[r2SCAN+rVV10] SmAuSb2 (P4/nmm): density of states at the Fermi energy = 0.30 per eV per atom
[DFT (r2SCAN)] La2GaAl7 (P-4m2): density of states at the Fermi energy = 0.46 per eV per atom
[r2SCAN+rVV10] ordered LaSe0.5S0.5 (R-3m): density of states at the Fermi energy = 0.49 per eV per atom
[DFT (r2SCAN)] ZrNiSiP (P4/nmm): density of states at the Fermi energy = 0.67 per eV per atom
[DFT (r2SCAN)] Pt (Im-3m): density of states at the Fermi energy = 0.89 per eV per atom
[DFT (r2SCAN)] ScPdGa2 (Pnma): density of states at the Fermi energy = 0.36 per eV per atom
[DFT (r2SCAN)] PdAuZn4 (C2/m): density of states at the Fermi energy = 0.25 per eV per atom
[DFT (r2SCAN)] CaCuBN (P4/nmm): density of states at the Fermi energy = 0.23 per eV per atom
[DFT (r2SCAN)] CeThSn6 (P4/mmm): density of states at the Fermi energy = 0.72 per eV per atom
[DFT (r2SCAN)] YHf2ZrN4 (Imma): density of states at the Fermi energy = 0.25 per eV per atom
[DFT (r2SCAN)] Sr13Al6Ge8O (C2/m): density of states at the Fermi energy = 0.23 per eV per atom
[DFT (r2SCAN)] Sc4ZrIr5 (P4/mmm): density of states at the Fermi energy = 0.34 per eV per atom
[DFT (r2SCAN)] Ti5TaAl4 (P4/mmm): density of states at the Fermi energy = 0.61 per eV per atom
[DFT (r2SCAN)] Zr5Co2Pd (I4/mcm): density of states at the Fermi energy = 0.77 per eV per atom
[DFT (r2SCAN)] BaNb5O13 (Pbcm): density of states at the Fermi energy = 0.12 per eV per atom
[DFT (r2SCAN)] Mg4PtZn2 (R-3m): density of states at the Fermi energy = 0.27 per eV per atom
[DFT (r2SCAN)] rock-salt YbO: density of states at the Fermi energy = 0.51 per eV per atom
[DFT (r2SCAN)] Mo6AlSi (Pm-3): density of states at the Fermi energy = 0.48 per eV per atom
[DFT (r2SCAN)] Sr8Ga2Sn (C2/m): density of states at the Fermi energy = 0.39 per eV per atom
[DFT (r2SCAN)] CaPd8Ga4 (I4/mmm): density of states at the Fermi energy = 0.31 per eV per atom
[DFT (r2SCAN)] Zr3Cu2Zn (Cmmm): density of states at the Fermi energy = 0.65 per eV per atom
[DFT (r2SCAN)] Mg2Pd8Ag (C2/m): density of states at the Fermi energy = 0.69 per eV per atom
[DFT (r2SCAN)] TiNbSn (Cmcm): density of states at the Fermi energy = 0.50 per eV per atom
[DFT (r2SCAN)] Nb12AuGa3 (Pmmm): density of states at the Fermi energy = 1.39 per eV per atom
[DFT (r2SCAN)] ScTi2 (Cmcm): density of states at the Fermi energy = 0.46 per eV per atom
[DFT (r2SCAN)] Rh2PtZn3 (P4/mmm): density of states at the Fermi energy = 0.33 per eV per atom
[DFT (r2SCAN)] Ti4InC2Se (P-6m2): density of states at the Fermi energy = 0.26 per eV per atom
[DFT (r2SCAN)] Ca2La2PdPt2 (C2/m): density of states at the Fermi energy = 0.50 per eV per atom
[DFT (r2SCAN)] YbMgPd (Pnma): density of states at the Fermi energy = 0.72 per eV per atom
[DFT (r2SCAN)] Zr5Sb3As (P6_3/mcm): density of states at the Fermi energy = 0.64 per eV per atom
[r2SCAN+rVV10] K2CaInSb2 (Ibam): density of states at the Fermi energy = 0.22 per eV per atom
[DFT (r2SCAN)] Zr3Ag2Al7 (R-3m): density of states at the Fermi energy = 0.32 per eV per atom